compound & system & method & remark & diffusion energy barrier [eV] \\
\hline
excess sulfur atom in a-Ta36Si14N50 & ensemble average over cells, no zero-point contribution & r2SCAN & not checked against measurements; a cell of the glass isn't fully settled; the settled glass's own saddles weren't calculated, which makes the barrier unsure; a most stable site has a host atom moved to another place, and a lower one may have been missed; leaves out a cell with no converged saddle; for H in metallic glasses such barriers are mostly above the measured ones; a learned potential made the glass & 3.72 \\
excess nitrogen atom in a-W64B20N16 & ensemble average over cells, no zero-point contribution & PBEsol on rescaled r2SCAN geometries & not checked against measurements; a site's energy may be too low, if the glass itself settled; a most stable site has a host atom moved to another place, and a lower one may have been missed; a cell of the glass isn't fully settled; the settled glass's own saddles weren't calculated, which makes the barrier unsure; exchange with the host's own atoms wasn't searched, and may be easier; for H in metallic glasses such barriers are mostly above the measured ones; a learned potential made the glass & 2.46 \\